Simulation summary

Cu2HgSiSeS3 (space group Cm) / r2SCAN / BTE-calculated LTC along the a axis at 300 K using r2SCAN 1.63 W/m·K / lattice contribution to the thermal conductivity along b at 300 K (Boltzmann transport, r2SCAN meta-GGA) 1.57 W/m·K / c-axis phonon thermal conductivity κ_ph at T = 300 K (Boltzmann transport equation, r²SCAN meta-GGA) 1.12 W/m·K / Λ at κ_cum/κ_L = 0.5 (r2SCAN phonon BTE, 300 K) 50.9 nm / isotropic average of the lattice thermal conductivity tensor at 300 K without isotopic disorder (phonon Boltzmann equation, r2SCAN meta-GGA) 1.36 W/m·K / τ_4ph⁻¹/τ_tot⁻¹ for heat-carrying modes (r2SCAN-BTE, T = 300 K) 23.9 %
Sc10Ga3Sb3 (space group P-62m, no. 189), gap: HSE06, wavelength: 365, period: 100, width: 30, height: 150 / Meep, on PBEsol / extinction ratio of the wire-grid polariser at a wavelength of 365 nm 23.7 dB / transmittance of the wire-grid polariser at a wavelength of 365 nm 66 %
Zr2Co (space group I4/mcm, no. 140) / r2SCAN / magnetic moment 0.0 Bohr magnetons per atom
Ta3O2 (space group Aem2, no. 39) / r2SCAN+rVV10 / magnetic moment 0.0 Bohr magnetons per atom
In2SnSe (space group I-42d) / Boltzmann equation in the hybrid HSE06 (remark: without scattering by electrons) / ratio of largest to smallest principal lattice thermal conductivity at 300 K from the phonon Boltzmann equation at the HSE06 level 1.08 / lowest directional lattice thermal conductivity at 300 K from the Boltzmann transport equation with HSE06 3.64 W/m·K / average lattice thermal conductivity at 300 K (HSE06) 3.8 W/m·K
Cd3MnTe4 (space group I-42m, no. 121) / PBEsol+U, on the structure from r2SCAN, of the electrons alone, at long wavelengths / refractive index 2.874 / optical anisotropy Δn 0.003
rocksalt scandium nitride / r2SCAN / calculated minimum direct band gap 1.29 eV [experiment: smallest direct gap = 2.1 eV (rock-salt)]
Cu2ZnSiSeS3 (space group P1, no. 1), pair: Cu Zn / PET-MAD, in a cluster expansion on structures that the potential relaxed and DFT didn't / disordering temperature T_dis (MLIP-CE) 430 K / temperature for complete loss of chemical long-range order from an MLIP cluster expansion (CE) 910 K / proportion of antisites at 1000 K predicted by a cluster expansion of machine learning interatomic potential energies 60.7 % / ordering energy from an MLIP-based cluster expansion 13 meV/atom
Sn3Te4 (space group Cmmm, no. 65), temperature: 300 / r2SCAN / τ_4ph⁻¹/τ_tot⁻¹ for heat-carrying modes (r2SCAN-BTE, T = 300 K) 14.0 % / Λ at κ_cum/κ_L = 0.5 (r2SCAN phonon BTE, 300 K) 3.8 nm
Al2MoO6 (space group P42/mnm, no. 136) / r2SCAN / r2SCAN electronic dielectric constant 5.24
SrGaO(BO3) (space group Ccc2, no. 37) / HSE06 / κ_L along a at 300 K (HSE06, BTE) 1.53 W/m·K / lattice thermal conductivity along the b axis at 300 K from the Boltzmann transport equation with HSE06 1.16 W/m·K / c-axis κ_l at T = 300 K obtained by solving the BTE at the HSE06 level 2.28 W/m·K / mean free path above which phonons carry half of the heat at 300 K (Boltzmann transport, HSE06) 10.1 nm / average isotopically pure lattice thermal conductivity at 300 K (BTE, HSE06) 1.67 W/m·K / 4ph share of the total scattering rate of heat-carrying phonons at 300 K (HSE06 phonon BTE) 26.2 %
Sc6Co2Ru (space group Immm, no. 71) / r2SCAN (remark: the magnetic order is undecided) / highest magnetic moment on any atom 0.80 μ_B / magnetisation μ_0M 0.01 T / absolute spin polarisation at the Fermi level 18 % / E(lowest non-FM order) − E(FM) 1 meV per magnetic atom
Sc2Mg2Hf (space group I4/mmm, no. 139) / r2SCAN, intrinsic part, bands filled at 300 K / σ_SH (r2SCAN, spin ∥ spin current) 93 ħ/e S/cm / r2SCAN SHC -62 ħ/e S/cm
sodium trititanate (Na2Ti3O7) (space group P21/m, no. 11) / r2SCANh / formation energy per atom -3.0 eV/atom [experiment: formation enthalpy = -3481.9 kJ/mol (monoclinic, 298 K)]
Al4V2O9 (space group P-3c1) / derived from displacements and Berry phases for the dielectric response (r2SCAN+U) / ω_min of the polar optical modes 83 cm-1
K2Zn3S4 (space group P2/c, no. 13) / r2SCAN / density ρ 3.25 g cm⁻³ / energy relative to competing phases -3 meV/atom / cohesive energy per atom 3.13 eV/atom
TmNiGe (space group Pnma, no. 62) / r2SCAN / electrical resistivity due to phonon scattering at 300 K in the direction of highest conductivity, calculated with r²SCAN 24.10 μΩ·cm
Cu2Al2Te3S (space group C2, no. 5) / r2SCAN / largest principal value of the r2SCAN BTE lattice thermal conductivity tensor at 300 K 7.61 W/m·K
perovskite YVO3 (space group Pnma, no. 62), (121) surface / r2SCAN / surface energy γ 1.5 J m-2
langasite-type STGS / HSE06 / formation energy per atom -2.8 eV/atom
NaBC (space group P63/mmc, no. 194) / HSE06 / calculated bandgap 1.7 eV
SrCaPb (space group Pnma, no. 62) / G0W0 from r2SCAN / hole Fermi-surface complexity factor from one-shot GW 1.6 / G0W0 hole effective mass along the lightest direction 0.14 m0 / G₀W₀ quasiparticle hole mass in the direction of largest mass 1.71 m0 / assured Fermi surface complexity factor for holes from G0W0 1.6 / assured m*_DOS,h (G₀W₀) 0.47 m0
half-Heusler NiZnSb, gap: HSE06, wavelength: 248, period: 100, width: 30, height: 150 / PBEsol, with independent particles / refractive index n of the film at 248 nm 1.88 / k_film(248 nm) 2.54
HgGe2Sb2 (space group R-3m), (0001) surface / r2SCAN+rVV10 / surface energy γ 0.6 J m-2
Hf3ZnN (space group Cmcm, no. 63) / r2SCAN / shear modulus of elasticity 103 GPa / elastic modulus 254 GPa
LaTb4S6 (space group Cmcm, no. 63) / r2SCAN / volume per atom 23 Å³/atom
Ba2MnTe3 (space group Pnma, no. 62) / Boltzmann equation in r2SCAN (remark: without scattering by spins) / max-to-min anisotropy ratio of the phonon thermal conductivity at 300 K from r²SCAN BTE calculations 1.84 / minimum over directions of the lattice thermal conductivity κ_l at 300 K from r2SCAN Boltzmann transport 0.88 W/m·K / r2SCAN direction-averaged lattice thermal conductivity κ_L at 300 K 1.15 W/m·K
NiInF6 (space group P-1, no. 2) / r2SCAN / volume per atom 12 Å³/atom
ordered Hg0.5Cd0.5S (space group P3m1, no. 156) / r2SCAN+rVV10 / formation energy per atom -0.5 eV/atom
CNI (space group R3m) / r2SCAN+D3 / E_latt 66.4 kJ/mol / E_latt (no dispersion correction) 45.8 kJ/mol
La3HfSb5 (space group P63/mcm, no. 193) / r2SCAN / density ρ 7.72 g cm⁻³ / energy relative to competing phases -17 meV/atom / cohesive energy per atom 4.63 eV/atom / density of states at the Fermi level 0.30 per eV per atom
ZnAlON (space group Pmc21, no. 26) / HSE06 / formation energy per atom -1.6 eV/atom